Simulation summary

PET-OMAD-S (machine-learned potential) predicts that AlGeSb (space group R-3m) has a shear modulus (Hill average) of 24.69 GPa, a Young's modulus (Hill average) of 63.61 GPa, an elastic constant C11 of 81.69 GPa, an elastic constant C12 of 32.39 GPa, an elastic constant C13 of 31.61 GPa and an elastic constant C33 of 97.29 GPa.
PET-OMat-S (machine-learned potential) gives Mg3Ti3In2 (space group Amm2) a shear modulus (Hill average) of 28.11 GPa, a Young's modulus (Hill average) of 73.26 GPa, a Poisson's ratio (Hill average) of 0.303, a longitudinal speed of sound in a polycrystal of 4.624 km/s, a transverse speed of sound in a polycrystal of 2.458 km/s and an elastic Debye temperature of 301.7 K.
DFT-HSE06 gives CuAgGa2Br8 (space group C2) a shear modulus (Hill average) of 3.44 GPa, a Young's modulus (Hill average) of 8.54 GPa, a highest zone-centre vibration of the computed cell of 279.3 cm⁻¹, an energy of mixing from CuGaBr4 and AgGaBr4 in the I-4 structure of 1.017 meV/atom, a Poisson's ratio (Hill average) of 0.243 and a longitudinal speed of sound in a polycrystal of 1.634 km/s.
DFT-PBEsol predicts that SnGe2SiS8 (space group P-4) has a shear modulus (Hill average) of 13.22 GPa, a Young's modulus (Hill average) of 32.57 GPa, an elastic constant C11 of 38.08 GPa, an elastic constant C12 of -0.74 GPa and an elastic constant C13 of 21.57 GPa.
rigid-ion Morse (force field) predicts that MgZn5O6 (space group P31m) has a shear modulus (Hill average) of 37.54 GPa, a Young's modulus (Hill average) of 103.7 GPa, an elastic constant C11 of 205.3 GPa, an elastic constant C12 of 135.3 GPa, an elastic constant C13 of 117.5 GPa and an elastic constant C33 of 167.7 GPa.
MACE-MPA-0 (machine-learned potential) gives Pb2HfTiO6 (space group Cm) a shear modulus (Hill average) of 40.68 GPa, a Young's modulus (Hill average) of 108.2 GPa, a highest zone-centre vibration of the computed cell of 694.7 cm⁻¹, an energy of mixing from PbHfO3 and PbTiO3 in the Ima2 structure of 1.175 meV/atom, a Poisson's ratio (Hill average) of 0.329 and a longitudinal speed of sound in a polycrystal of 4.394 km/s.
MACE-MPA-0+D3(BJ) (machine-learned potential) predicts that In7As2Sb5 (space group R3m) has a shear modulus (Hill average) of 17.33 GPa, a Young's modulus (Hill average) of 46.27 GPa, an elastic constant C11 of 77.83 GPa, an elastic constant C12 of 35.93 GPa, an elastic constant C13 of 28.85 GPa and an elastic constant C33 of 78.17 GPa.
PET-OMat-S (machine-learned potential) predicts that Ti2TaSn (space group P4/mmm) has a shear modulus (Hill average) of 57.70 GPa, a Young's modulus (Hill average) of 150.3 GPa, an elastic constant C11 of 172.2 GPa, an elastic constant C12 of 122.6 GPa, an elastic constant C13 of 86.64 GPa and an elastic constant C33 of 207.7 GPa.
SevenNet-l3i5 (machine-learned potential) gives TiAg2 (space group P4/nmm) a shear modulus (Hill average) of 29.19 GPa, a Young's modulus (Hill average) of 79.93 GPa, an elastic constant C11 of 142.6 GPa, an elastic constant C12 of 67.37 GPa, an elastic constant C13 of 92.13 GPa and an elastic constant C33 of 131.0 GPa.
PET-MAD-S 1.6 (machine-learned potential) predicts that Sc5Y3N8 (space group P4mm) has a shear modulus (Hill average) of 140.1 GPa, a Young's modulus (Hill average) of 326.9 GPa, an elastic constant C11 of 348.6 GPa, an elastic constant C12 of 71.50 GPa, an elastic constant C13 of 70.11 GPa and an elastic constant C33 of 350.5 GPa.
PET-OMat-S+D3(BJ) (machine-learned potential) predicts that ScSb3Se6 (space group R3m) has a shear modulus (Hill average) of 18.45 GPa, a Young's modulus (Hill average) of 47.32 GPa, an elastic constant C11 of 74.45 GPa, an elastic constant C12 of 27.17 GPa, an elastic constant C13 of 22.51 GPa and an elastic constant C33 of 44.68 GPa.
DFT-PBEsol gives half-Heusler ScPdBi (space group F-43m) a shear modulus (Hill average) of 41.28 GPa, a Young's modulus (Hill average) of 108.7 GPa, an elastic constant C11 of 143.9 GPa, an elastic constant C12 of 75.79 GPa, an elastic constant C44 of 46.94 GPa and a Poisson's ratio (Hill average) of 0.316.
DFT (LDA) predicts that NaKInGaF6 (space group F-43m) has a shear modulus (Hill average) of 23.54 GPa, a Young's modulus (Hill average) of 62.53 GPa, a highest zone-centre vibration of the computed cell of 552.1 cm⁻¹, a Poisson's ratio (Hill average) of 0.329, a longitudinal speed of sound in a polycrystal of 4.547 km/s and a transverse speed of sound in a polycrystal of 2.298 km/s.
PET-MAD-S 1.6 (machine-learned potential) predicts that Mg3ZnAg2 (space group P4/mmm) has a shear modulus (Hill average) of 30.05 GPa, a Young's modulus (Hill average) of 77.60 GPa, an elastic constant C11 of 77.57 GPa, an elastic constant C12 of 54.10 GPa, an elastic constant C13 of 54.38 GPa and an elastic constant C33 of 76.92 GPa.
PET-MAD-S 1.6 (machine-learned potential) gives ZrSi3C4 (space group P-4m2) (remark: doubtful: the cell is unstable against strain in DFT) a shear modulus (Hill average) of 94.01 GPa, a Young's modulus (Hill average) of 242.4 GPa, an elastic constant C11 of 414.3 GPa, an elastic constant C12 of 21.79 GPa, an elastic constant C13 of 130.5 GPa and an elastic constant C33 of 333.7 GPa.
MACE-MPA-0 (machine-learned potential) predicts that InAl4P5 (space group I-4m2) has a shear modulus (Hill average) of 41.39 GPa, a Young's modulus (Hill average) of 107.8 GPa, an elastic constant C11 of 158.5 GPa, an elastic constant C12 of 40.73 GPa, an elastic constant C13 of 74.01 GPa and an elastic constant C33 of 120.9 GPa.
DFT-HSE06 gives OsNi5 (space group Cmmm) a shear modulus (Hill average) of 108.7 GPa, a Young's modulus (Hill average) of 283.9 GPa, a Poisson's ratio (Hill average) of 0.306, a longitudinal speed of sound in a polycrystal of 5.660 km/s, a transverse speed of sound in a polycrystal of 2.991 km/s and an elastic Debye temperature of 447.3 K.
DFT-PBEsol predicts that TaZrMoP3 (space group R3) has a shear modulus (Hill average) of 123.1 GPa, a Young's modulus (Hill average) of 304.6 GPa, an elastic constant C11 of 283.1 GPa, an elastic constant C12 of 106.0 GPa, an elastic constant C13 of 149.4 GPa and an elastic constant C33 of 410.3 GPa.
PET-OMat-S (machine-learned potential) gives Ca3S2Te (space group P-3m1) a shear modulus (Hill average) of 31.95 GPa, a Young's modulus (Hill average) of 78.81 GPa, an elastic constant C11 of 88.40 GPa, an elastic constant C12 of 27.07 GPa, an elastic constant C13 of 31.89 GPa and an elastic constant C33 of 84.93 GPa.
GAM predicts that CsRb4AgO2Te (space group P4/mmm) has a shear modulus (Hill average) of 5.34 GPa, a Young's modulus (Hill average) of 14.58 GPa, an elastic constant C11 of 30.71 GPa, an elastic constant C12 of 8.83 GPa, an elastic constant C13 of 11.78 GPa and an elastic constant C33 of 35.23 GPa.
PET-OMAD-S (machine-learned potential) predicts that 2H-SiC (space group P63mc) (hexagonal wurtzite as starting point) has a shear modulus (Hill average) of 186.2 GPa, a Young's modulus (Hill average) of 432.3 GPa, an elastic constant C11 of 490.2 GPa, an elastic constant C12 of 112.8 GPa, an elastic constant C13 of 39.13 GPa and an elastic constant C33 of 551.2 GPa. When SiC (hexagonal, P63mc) is measured, the Young's modulus is 400 GPa. When SiC (phase not stated) is measured, the shear modulus is 165 GPa.
MACE-MPA-0 (machine-learned potential) gives NbCuAl (space group P63/mmc) a shear modulus (Hill average) of 62.21 GPa, a Young's modulus (Hill average) of 164.0 GPa, an elastic constant C11 of 248.1 GPa, an elastic constant C12 of 94.70 GPa, an elastic constant C13 of 125.7 GPa and an elastic constant C33 of 175.1 GPa.
PET-OMat-S (machine-learned potential) gives Ca2IrGaN (space group P4/mmm) a shear modulus (Hill average) of 38.03 GPa, a Young's modulus (Hill average) of 98.10 GPa, an elastic constant C11 of 114.7 GPa, an elastic constant C12 of 12.86 GPa, an elastic constant C13 of 49.42 GPa and an elastic constant C33 of 378.1 GPa.
PET-OMAD-S (machine-learned potential) gives PdTeSe4 (space group P2/m) a shear modulus (Hill average) of 16.61 GPa, a Young's modulus (Hill average) of 41.75 GPa, a highest zone-centre vibration of the computed cell of 206.8 cm⁻¹, a Poisson's ratio (Hill average) of 0.257, a longitudinal speed of sound in a polycrystal of 2.720 km/s and a transverse speed of sound in a polycrystal of 1.556 km/s.
PET-OMat-S (machine-learned potential) predicts that AuGaTe2 (space group I-42d) has a shear modulus (Hill average) of 19.66 GPa, a Young's modulus (Hill average) of 51.21 GPa, an elastic constant C11 of 60.45 GPa, an elastic constant C12 of 35.55 GPa, an elastic constant C13 of 34.53 GPa and an elastic constant C33 of 58.03 GPa.
DFT-HSE06 gives MnCrAlB2 (space group C2/m) a shear modulus (Hill average) of 205.4 GPa, a Young's modulus (Hill average) of 488.7 GPa, a highest zone-centre vibration of the computed cell of 920.5 cm⁻¹, an energy of mixing from Mn2AlB2 and Cr2AlB2 in the Cmmm structure of -29.88 meV/atom, a Poisson's ratio (Hill average) of 0.190 and a longitudinal speed of sound in a polycrystal of 9.628 km/s.
DFT-r2SCAN gives fergusonite LuTaO4 (space group C2/c) a shear modulus (Hill average) of 79.70 GPa, a Young's modulus (Hill average) of 207.3 GPa, a Poisson's ratio (Hill average) of 0.300, a longitudinal speed of sound in a polycrystal of 5.353 km/s and a transverse speed of sound in a polycrystal of 2.859 km/s.
DFT-PBEsol gives AuAgSe4 (space group P2/c) a shear modulus (Hill average) of 21.68 GPa, a Young's modulus (Hill average) of 55.55 GPa, a Poisson's ratio (Hill average) of 0.281, a longitudinal speed of sound in a polycrystal of 3.033 km/s, a transverse speed of sound in a polycrystal of 1.673 km/s and an elastic Debye temperature of 197.6 K.
PET-OMat-S (machine-learned potential) gives MnCu2Ga (space group Fm-3m) a shear modulus (Hill average) of 35.35 GPa, a Young's modulus (Hill average) of 96.73 GPa, an elastic constant C11 of 132.2 GPa, an elastic constant C12 of 117.2 GPa, an elastic constant C44 of 85.17 GPa and a Poisson's ratio (Hill average) of 0.368.
DFT-PBEsol gives CaAgBi (space group F-43m) a shear modulus (Hill average) of 25.14 GPa, a Young's modulus (Hill average) of 64.74 GPa, an elastic constant C11 of 77.33 GPa, an elastic constant C12 of 37.60 GPa, an elastic constant C44 of 29.42 GPa and a Poisson's ratio (Hill average) of 0.288.
PET-OMAD-S (machine-learned potential) gives LaZnGa2 (space group R-3m) a shear modulus (Hill average) of 34.76 GPa, a Young's modulus (Hill average) of 89.00 GPa, an elastic constant C11 of 126.5 GPa, an elastic constant C12 of 45.25 GPa, an elastic constant C13 of 44.48 GPa and an elastic constant C33 of 92.50 GPa.
DFT-PBEsol predicts that CaAlSnH (space group P3m1) has a shear modulus (Hill average) of 30.95 GPa, a Young's modulus (Hill average) of 75.96 GPa, an elastic constant C11 of 117.7 GPa, an elastic constant C12 of 41.61 GPa and an elastic constant C13 of 21.94 GPa.